Compound  Symmetry  System  Functional  Remark  Surface formation energy [J m-2]
CaMg2Rh  Pnma  (010) surface, 7.8 Å film  HSE06 hybrid DFT  doubtful: it includes the strain energy of another functional's geometry  0.83
YScCSe  R3m  (11-20) surface, 8.9 Å film  GGA-PBEsol  -  1.41
CdHg2S3  Imm2  (100) surface, 4.1 Å film  r2SCAN meta-GGA  -  0.26
MnFeCoNi  #119  (100) face, 6.9 Å thick film  HSEsol  doubtful: it includes the strain energy of another functional's geometry  1.48
CaAu3Zn3  P63/m  (0001) surface, 4.2 Å film  HSE12  doubtful: it includes the strain energy of another functional's geometry  0.82
LaCoC2  Amm2  (110) surface, 11.8 Å film  DFT-LDA  doubtful: it includes the strain energy of another functional's geometry  1.51
BaAgP  #194  (11$\bar{2}$0) face, 11.1 Å thick film  HSE06 hybrid DFT  -  0.79
BaAg$_{2}$  #191  (11$\bar{2}$0) face, 14.4 Å thick film  HSE12  doubtful: it includes the strain energy of another functional's geometry  0.57
Zr$_{4}$AuAg  #123  (101) face, 12.5 Å thick film  PET-OMAD-S (machine-learned potential)  -  1.86
Cs$_{2}$RbFeF$_{6}$  #225  (110) face, 6.5 Å thick film  HISS  doubtful: it includes the strain energy of another functional's geometry  0.27
SrY$_{4}$Rh$_{5}$  #123  (110) face, 9.6 Å thick film  r2SCAN+SOC  doubtful: it includes the strain energy of another functional's geometry  1.26
In$_{2}$Se  #164  (0001) face, 11.1 Å thick film  PET-MAD-S 1.6 (machine-learned potential)  -  0.27
Cs$_{2}$MgSnTe$_{4}$  #121  (100) face, 13.6 Å thick film  r2SCAN meta-GGA  -  0.18
V$_{5}$Ir  #65  (100) face, 8.5 Å thick film  GGA-PBEsol  -  2.99
Hf$_{6}$GaP$_{2}$  #189  (10$\bar{1}$0) face, 12.3 Å thick film  SOGGA  doubtful: it includes the strain energy of another functional's geometry  2.14
Hf3Zr2Mn  Cmmm  (100) surface, 9.7 Å film  MACE-MPA-0 (machine-learned potential)  -  1.36
NaScS2  R-3m  (11-20) surface, 7.4 Å film  DFT-LDA  doubtful: it includes the strain energy of another functional's geometry  0.88
In2AlNAs2  I-4m2  (100) surface, 7.9 Å film  DFT-LDA  doubtful: it includes the strain energy of another functional's geometry  0.77
PtAg$_{2}$Cu$_{4}$  #160  (11$\bar{2}$0) face, 4.1 Å thick film  rev-vdW-DF2  doubtful: it includes the strain energy of another functional's geometry  1.61
PtSnSe  #29  (100) face, 9.4 Å thick film  HSE06 hybrid DFT  doubtful: it includes the strain energy of another functional's geometry  1.00
Nb$_{2}$Rh$_{3}$Zn  #123  (110) face, 6.1 Å thick film  HISS  doubtful: it includes the strain energy of another functional's geometry  2.34
AuGaSe$_{2}$  #84  (101) face, 17.6 Å thick film  GGA-PBEsol  -  0.27
Ir$_{5}$Rh$_{4}$  #139  (001) face, 5.7 Å thick film  GGA-PBEsol  -  3.13
Sc$_{2}$TeS  #160  (11$\bar{2}$0) face, 7.5 Å thick film  HSE06 hybrid DFT  doubtful: it includes the strain energy of another functional's geometry  0.94